Simulation summary

With DFT (r2SCAN), we obtain for Al4Se3STe2 in Cm a volume per atom of 28.1 Å^3/atom. Calculations on RuTa₃W₂ in P4/mmm with DFT (PBEsol) yield a volume per atom of 16.2 Å^3/atom. Calculations on In₃Mg₄ in P6₃/m with DFT (r2SCAN) yield a volume per atom of 23.0 Å^3/atom. With r2SCAN+rVV10, we obtain for Ca₄PbTe₅ in I4/mmm a volume per atom of 32.5 Å^3/atom.